Calculated properties

[scalar-relativistic r2SCAN] isolated neutral Te–Lu diatomic system, positive sign corresponds to δ+ on Lu, lowest electronic state obtained: dipole moment (0.9 Å apart) = 4.54 D, dipole moment (1 Å apart) = 0.84 D, dipole moment (1.1 Å apart) = 1.15 D, dipole moment (1.2 Å apart) = 1.38 D, dipole moment (1.3 Å apart) = 1.40 D, dipole moment (1.4 Å apart) = -0.13 D
[ωB97M-V/SMD//B3LYP-D4 with no outer waters] the aqueous equilibrium [In(H2O)6]³⁺ + C4H2O4²⁻ ⇌ [In(C4H3O4)(OH)(H2O)4]⁺ + H2O, ligand, in any protonation state: maleate (remark: this method missed its lab check; the method's mean absolute error on like measurements is 8.1 log units): log10 of the binding constant at 25 °C = 17.0, standard Gibbs energy of reaction at 25 °C = -97.1 kJ/mol
[DD-r2SCAN] zinc blende SiGe, Co interstitial defect, chemically ordered alloy, most stable configuration at every charge state (remark: not checked against measurements): relaxation volume (charge +1, Fermi level at the valence band top) = 5.1 Å³, relaxation volume (charge +1, Fermi level at the conduction band bottom) = 2.5 Å³, slope of the formation energy with tensile biaxial strain in the (001) plane (charge +1, Fermi level at the valence band top) = -36 meV/%, slope of the formation energy with tensile strain under uniaxial stress along [110] (charge +1, Fermi level at the valence band top) = -17 meV/%
[vdW-DF2] BuPO3H2 adsorbed on Ru(0001), with a quarter layer of O in hcp hollows (2×2), molecular adsorption, coverage 0.57 nm⁻²: shortest bond from adsorbate O to surface Ru = 2.17 Å
[HSE06 on r2SCAN geometries] InGaZnO₄ in a low-density amorphous state at 5.24 g/cm³, O atom (bonded to 3 In and 1 Ga at 1.83 to 2.35 Å), quenched structure 7, no defects (remark: such values missed their lab check; a learned potential made the glass): quadrupole coupling C_Q of ¹⁷O = -2.93 MHz
[r2SCAN on HSE06 geometries] Si (silicon), monovacancy, charge -1, spin 1/2, about C2v symmetry, nucleus: Si with 3 Si at 2.35 to 2.40 Å, with the most spin, mean of 2 alike (remark: not the lowest state that a search found; the ground state is unsure): net spin on the atom (in its Voronoi cell) = 0.252 electrons
[PBE0-D3(BJ)//ωB97X-D3(BJ)] the gas-phase dissociative ionization e⁻ + SbOBr2 → SbOBr⁺ + Br + 2 e⁻ (remark: not checked against measurements): thermochemical threshold energy at 0 K = 11.04 eV
[harmonic transition-state theory on r2SCAN+rVV10//rev-vdW-DF2] SiClF₂* dissociation to SiF₂* and Cl* on C54-phase TiSi₂(131) with mixed Si/Ti termination (indexed with a < b < c) (remark: the same calculation in rev-vdW-DF2 missed its lab check on barriers): log10 of the forward rate constant in s⁻¹ (200 °C) = 12.2, log10 of the forward rate constant in s⁻¹ (300 °C) = 12.2, log10 of the forward rate constant in s⁻¹ (400 °C) = 12.2, log10 of the backward rate constant in s⁻¹ (300 °C, per site at unit coverages) = 7.3
[RPBE//rev-vdW-DF2] CH₂ adsorbed on the (111) facet of NiSi₂ with Si as the terminating layer (remark: the same calculation in rev-vdW-DF2 missed its lab check): formation energy (against CH4(g) and H2(g)) = 1.46 eV
[LDA on r2SCAN geometries] Pt3Ti (Pm-3m), antiphase boundary on (001), with a shift of 1/2[110] (remark: the same calculation in r2SCAN missed its lab check): fault energy = -14.7 mJ/m²
[HSE06 (relaxed in HSE06)] nitrogen substituting for oxygen in amorphous gallium zinc oxide with Ga:Zn = 2:1, at the oxygen site bound to gallium at 1.85 and 2.03 Å and to zinc at 2.12 and 2.15 Å prior to defect formation (remark: a learned potential made the glass; not checked against measurements, and a related check on crystals missed; one site in one model; includes a lasting rearrangement of the glass): effective correlation energy U = -0.48 eV
[r2SCAN + T-matrix and Boltzmann transport] MgO (magnesia), Ti-for-Mg substitution, defect charge +2, concentration 1e20 cm⁻³, carrier-phonon scattering not included (remark: this method missed its lab check on dopants that give free carriers; the defect's scattering is probably a little low): lattice thermal conductivity at 300 K (free paths limited by boundaries to 20 nm) = 16.8 W/(m K), lattice thermal conductivity at 300 K (free paths limited by boundaries to 100 nm) = 26.5 W/(m K), lattice thermal conductivity at 300 K (free paths limited by boundaries to 1000 nm) = 36.1 W/(m K)
[LDA] AbA BcB-stacked Janus bilayer MoSSe (S-Mo-Se/Se-Mo-S), bottom-up stacking notation, uppercase anions (remark: not checked against measurements): valence band maximum relative to the vacuum above = -6.082 eV, conduction band minimum relative to the vacuum above = -4.806 eV
[r2SCAN + Boltzmann transport with a constant mean free path] hexagonal barium titanium sulfide (P6₃/mmc, no. 194), r2SCAN-relaxed structure (remark: this method missed its lab check; its Fermi surface is small, so slight doping could change this greatly; it has a gap, or nearly one, in some functional, so may be no metal; a component's sign depends on the scattering that is assumed; may not be converged; the bands' parts of the mean Hall coefficient nearly cancel, so unequal scattering could change even its sign): ordinary weak-field Hall coefficient at 295 K (negative if electron-like) (field along a) = -84.7 ×10⁻¹⁰ m³/C, ordinary weak-field Hall coefficient at 295 K (negative if electron-like) (field along c) = 128 ×10⁻¹⁰ m³/C, ordinary weak-field Hall coefficient at 295 K (negative if electron-like) (averaged over directions) = -14.0 ×10⁻¹⁰ m³/C
[scalar-relativistic Hartree-Fock] isolated neutral H–Sn diatomic system, lowest state found, E(AB) − E(A) − E(B) (remark: not checked against measurements): interaction energy (0.6 Å apart) = 68.06 eV, interaction energy (0.7 Å apart) = 41.94 eV, interaction energy (0.8 Å apart) = 26.56 eV, interaction energy (0.9 Å apart) = 16.79 eV, interaction energy (1 Å apart) = 10.27 eV, interaction energy (1.1 Å apart) = 5.778 eV
[PBEsol ΔSCF on r2SCAN+rVV10 geometries] pristine GaAs(110), surface Ga atom (bonded to 3 As, and to N of the adsorbate; 0.1 Å below the adsorbate-free surface's top heavy atom; one of 2 alike) beside the adsorbed product of the step Hf(NMe2)4 → Hf(NMe2)3* + NMe2*, adsorbate coverage of 0.74 per nm² (remark: its lab check passed, but had no case like this; its calibration, in a metal, may not carry over; the product may have lower forms): core-level Ga 2p3/2 binding energy (from the vacuum level of the adsorbate-free surface, calibrated to one measured line) = 1121.44 eV
[r2SCAN] Nb (Im-3m), Ru on Nb's site at the coherent twin boundary on (112), after sliding sideways from the ideal structure: Bader charge of Ru (on the site nearest the fault plane) = -1.43 e, distance from Ru to its nearest atom (on the site nearest the fault plane) = 2.745 Å, Bader charge of Ru (far from the fault) = -1.48 e, distance from Ru to its nearest atom (far from the fault) = 2.791 Å, relaxation volume (far from the fault) = -5.8 Å³
[r2SCAN] additional copper atom in the amorphous TiSi matrix, inserted into the largest voids, then relaxed, average over sites (remark: a learned potential made the glass): Bader charge of Cu (at rest) = -0.71 e, Bader volume of Cu (at rest) = 14.1 Å³, magnetic moment of Cu (at rest) = 0.0 μB, distance from Cu to its nearest atom (at rest) = 2.25 Å
[r2SCAN+rVV10 on rescaled r2SCAN geometries] Ir (iridium) (Fm3̄m, no. 225), B interstitial defect, B in its ground-state site, adjacent to 6 Ir, reference state: alpha-rhombohedral boron (remark: the same calculation in r2SCAN missed its lab check on heats of solution): solution energy (without zero-point energy) = 1.00 eV
[r2SCAN on HSE06 geometries] monoclinic hafnia (P2₁/c, no. 14), defect pair of a Ti-for-Hf substitution and an O vacancy, charge -2, spin 1, on the O site with 4 Hf at a mean 2.20 Å, about C1 symmetry, nucleus: O with 2 Hf at 1.98 to 2.06 Å and 1 Ti at 2.13 Å, 2.13 Å from the atom with the most spin: quadrupole coupling eQVzz/h of ¹⁷O = -0.23 MHz, net spin on the atom (in its Voronoi cell) = 0.022 electrons
[CCSD(T)//ωB97X-D3(BJ)] gas-phase electron-impact dissociative ionization e + CF₃CF=CH₂ → H⁺ + CF₃CFCH + 2e, parent molecule: 2,3,3,3-tetrafluoropropene: thermochemical threshold energy at 0 K = 18.53 eV
[ωB97M-V/SMD//B3LYP-D4] aqueous cleavage of the Si-O bond of Si(OH)2-O in the ring Si(OH)2O(SiH2O)3 (a cluster model of SiO2) by H3PO4, associative attack at 1 molar etchant, with 3 more water molecules included explicitly (remark: this method missed its lab check): gas-phase electronic part of the Gibbs energy barrier at 25 °C = -32.6 kJ/mol, continuum solvation part of the Gibbs energy barrier at 25 °C = 30.3 kJ/mol, zero-point part of the Gibbs energy barrier at 25 °C = 7.9 kJ/mol, thermal enthalpy part of the Gibbs energy barrier at 25 °C = -5.9 kJ/mol, entropic (-TΔS) part of the Gibbs energy barrier at 25 °C = 72.9 kJ/mol
[rev-vdW-DF2 with HSE06 band edges] HfZrO₄ (HZO) (Cmmm, no. 65), Mg interstitial defect, μ_i = μ_i(pure element) for every species (remark: a lower state may be missing; not checked against measurements): formation energy with Fermi level in mid gap = -1.75 eV, most stable charge with Fermi level in mid gap = 2 e
[rev-vdW-DF2] Mo in place of one Al atom 4.3 Å below the Al/Rh-terminated RhAl(110) surface (remark: this method missed its lab check on pure metals): substitution energy (Mo taken from solid Mo, Al returned to solid Al) = 3.45 eV